DFT results

r2SCAN+rVV10 with HSE06 band edges run on rhombohedral B(10-11)/hexagonal WSe2(0001) heterojunction finished: VBO (B − WSe2) = 0.0479 eV, CBO (B − WSe2) = 0.685 eV
r2SCAN+rVV10 with HSE06 band edges run on cubic AgBr(110)/orthorhombic KCuO2(010) heterojunction finished: VBO (AgBr − KCuO2) = -0.842 eV, CBO (AgBr − KCuO2) = -1.84 eV
r2SCAN+rVV10 with HSE06 band edges run on hexagonal PbI2(0001) [4H polytype]/paraelectric BaAl2O4(0001) heterojunction finished: VBO (PbI2 − BaAl2O4) = 0.274 eV, CBO (PbI2 − BaAl2O4) = -3.16 eV
r2SCAN+rVV10 with HSE06 band edges run on monoclinic Cu2SiSe3(010)/tetragonal AlInP2(112) [zincblende (110)] heterojunction finished: VBO (Cu2SiSe3 − AlInP2) = 0.733 eV, CBO (Cu2SiSe3 − AlInP2) = -0.0405 eV
r2SCAN+rVV10 with HSE06 band edges run on rhombohedral CaPdF6(01-12)/tetragonal CuGaS2(101) heterojunction finished: VBO (CaPdF6 − CuGaS2) = -3.02 eV, CBO (CaPdF6 − CuGaS2) = -0.770 eV
r2SCAN+rVV10 with HSE06 band edges run on monoclinic Sr2B2O5(100)/tetragonal CuGaS2(101) heterojunction finished: VBO (Sr2B2O5 − CuGaS2) = -2.63 eV, CBO (Sr2B2O5 − CuGaS2) = 1.36 eV
r2SCAN+rVV10 with HSE06 band edges run on cubic SrF2(110)/rocksaline MgMoN2(10-12) heterojunction finished: VBO (SrF2 − MgMoN2) = -6.13 eV, CBO (SrF2 − MgMoN2) = 1.66 eV
r2SCAN+rVV10 with HSE06 band edges run on Fd-3m Si(110) on Pnma YScO3(100) finished: VBO (Si − YScO3) = 4.31 eV, CBO (Si − YScO3) = -0.874 eV
r2SCAN+rVV10 with HSE06 band edges run on Fm-3m K2PdCl6(111) on P63/mmc InGaO3(0001) finished: VBO (K2PdCl6 − InGaO3) = 0.0535 eV, CBO (K2PdCl6 − InGaO3) = -1.11 eV
r2SCAN+rVV10 with HSE06 band edges run on rhombohedral MoS2(0001)/hexagonal MoTe2(0001) heterojunction, fit 2 finished: VBO (MoS2 − MoTe2) = -0.389 eV, CBO (MoS2 − MoTe2) = -0.187 eV [observed: the interface of MoTe2 with MoS2: valence band offset 0.9 eV (in size, atomically thin van der Waals heterostructure, XPS and UV-Vis absorption), conduction band offset 0.46 eV (in size, atomically thin van der Waals heterostructure, XPS and UV-Vis absorption)]
r2SCAN+rVV10 with HSE06 band edges run on tetragonal Cu2HgGeS4(001)/cubic Ba2MgWO6(100) heterojunction finished: VBO (Cu2HgGeS4 − Ba2MgWO6) = 1.67 eV, CBO (Cu2HgGeS4 − Ba2MgWO6) = -1.53 eV
r2SCAN+rVV10 with HSE06 band edges run on orthorhombic MgTe2O5(010)/tetragonal BaTe2(100) heterojunction finished: VBO (MgTe2O5 − BaTe2) = -2.06 eV, CBO (MgTe2O5 − BaTe2) = 0.130 eV